Simulation summary

crystal & symmetry & method & nearest neighbours (Ti–V) [Å] & nearest neighbours (Ti–Au) [Å] \\
\hline
Ti$_{2}$VAu & P4/mmm & r2SCAN meta-GGA & 2.70 & 2.82 \\